DFT results

Compound & Symmetry & Case & Theory & Remark & Result \\
\hline
tetragonal SnP(100) surface & - & 9.5 Å thick film & DFT-PBEsol & - & N(E) within ~0.2 eV of EF 0.639 states/eV per atom \\
Al6PSb4As & Pm & - & DFT (r2SCAN) & - & formation energy -0.35 eV/atom \\
GaAl5N6 & P31m & point defect C_N (site 1 of 3), substitution level 1/18 & DFT-PBE & - & length of lattice vector a 5.468 angstrom; cell length c 5.058 angstrom; average distance from the impurity site to the 4 nearest atoms 1.970 angstrom; atomic volume change ΔΩ/Ω0 0.958 % \\
L12 Fe3Pt & Pm-3m & (111) surface, 8.5 Å film & DFT-PBEsol & - & N(E) within ~0.2 eV of EF 1.214 states/eV per atom; spin polarization P close to the Fermi level -59.40 %; largest single-site spin moment (m_max) 2.779 μB \\
SnPb3O4 & I4mm & atomically thin sheet, thickness 1 layer & DFT (LDA) & doubtful & E_vac − E_CBM 1.96 eV \\
Ag2S(100) surface & Cmcm & 4.7 Å thick film & DFT (LDA) & doubtful: it includes the strain energy of another functional's geometry & surface energy σ 0.49 J m-2 \\
PbSiGe2(11-20) surface & P3m1 & 6.3 Å thick film & DFT (r2SCAN) & - & work function φ 5.04 eV \\
InScAl2O6(001) surface & P21/c & 5.1 Å thick film & DFT (r2SCAN) & - & surface energy σ 1.13 J m-2 \\